| Formula | Space group | Case | Functional | Remark | Result | experimental value |
|---|---|---|---|---|---|---|
| LuZrBi | P4/nmm, tetragonal | - | WC | - | density of states within about 0.2 eV of the Fermi level 0.827 states/eV per atom | - |
| HgSnBi2 | P4/mmm, tetragonal | - | LAK | doubtful | density of states within about 0.2 eV of the Fermi level 0.476 states/eV per atom; mean Fermi velocity 8.287 10⁵ m/s | - |
| CdSc2CSn | P4/mmm | - | DFT-HSE06 | - | density of states within about 0.2 eV of the Fermi level 0.162 states/eV per atom | - |
| Pt3Ag7 | C2/m | +1.5% biaxial strain in the (001) plane | DFT-r2SCAN | - | density of states within about 0.2 eV of the Fermi level 0.304 states/eV per atom; energy relative to the unstrained cell 3.900 meV/atom; mean in-plane stress, positive in tension 2.584 GPa | - |
| HfTaW2C4 | C2/m, monoclinic | (001) in-plane biaxial strain of +1.6% | vdW-DF-cx | - | density of states within about 0.2 eV of the Fermi level 0.244 states/eV per atom | - |
| NbPtS2Se2 | Pm, monoclinic | under an applied pressure of 4 GPa | TPSS | - | density of states within about 0.2 eV of the Fermi level 0.459 states/eV per atom | - |
| Au3Cu3Sn2 | Pmmm, orthorhombic | - | WC | - | density of states within about 0.2 eV of the Fermi level 0.336 states/eV per atom | - |
| tantalum phosphide (TaP) | Cmcm, orthorhombic | - | AM05 | - | density of states within about 0.2 eV of the Fermi level 0.435 states/eV per atom; mean Fermi velocity 5.116 10⁵ m/s | - |
| Fe3GeO4 | I-42m, tetragonal | under an applied pressure of 6 GPa | DFT (LDA) | not the ground state | density of states within about 0.2 eV of the Fermi level 0.611 states/eV per atom; spin polarisation near the Fermi level -99.78 %; largest spin moment on one atom 3.672 μB | - |
| CoNi | Pm-3m, cubic | - | DFT-PBEsol | - | density of states within about 0.2 eV of the Fermi level 1.786 states/eV per atom; mean Fermi velocity 2.193 10⁵ m/s; spin polarisation near the Fermi level -79.67 %; largest spin moment on one atom 1.656 μB; energy relative to the P4/mmm structure 165.9 meV/atom | CoNi (Fm-3m): ordered moment 1.8 μB (for Co, neutron diffraction) |
| Rh3Ga | I4/mmm, tetragonal | - | DFT-r2SCAN | - | density of states within about 0.2 eV of the Fermi level 0.732 states/eV per atom; mean Fermi velocity 2.371 10⁵ m/s | - |
| Ag2Si3 | P63/mmc, hexagonal | fixed Ag2Ge3 cell | optB88-vdW | - | density of states within about 0.2 eV of the Fermi level 0.399 states/eV per atom | - |
| Sr2NiReO6 | I4/m, tetragonal | - | DFT-r2SCAN | - | density of states within about 0.2 eV of the Fermi level 0.376 states/eV per atom; spin polarisation near the Fermi level 97.89 % | - |
| SrPt2GaAl | I-4m2, tetragonal | - | DFT-r2SCAN | - | density of states within about 0.2 eV of the Fermi level 0.439 states/eV per atom | - |
| Ta2V4FeIr | Pm, monoclinic | - | DFT (LDA) | - | density of states within about 0.2 eV of the Fermi level 0.717 states/eV per atom | - |
| Ni3Cd | Pmm2, orthorhombic | fixed Ni3Ag cell | DFT-HSE06 | - | density of states within about 0.2 eV of the Fermi level 0.297 states/eV per atom; spin polarisation near the Fermi level -18.80 %; largest spin moment on one atom 0.913 μB | - |